crystal, symmetry, case, theory, remark, result
chalcopyrite InLiTe2, I-42d, "neutral point defect V(In), 32-atom host supercell", LDA, "doubtful: the moment doesn't fit the electron count, so bands are partly filled on this k-mesh", total magnetization of the cell 0.747 μB; largest local spin magnetic moment μ_spin 0.072 μB
AlInY6N8, C2/m, "point defect C(N) (site 3 of 4), 12.5% C substitution", r²SCAN, -, total magnetization of the cell 1 μB; largest local spin magnetic moment μ_spin 0.508 μB
B1 BaS, -, "point defect As(S), substituted fraction x = 1/16", PBEsol, doubtful, total magnetization of the cell 1 μB
willemite-II Si3N4, -, "point defect C(N), substituted fraction x = 1/16", PBE, -, total magnetization of the cell 1 μB; largest local spin magnetic moment μ_spin 0.221 μB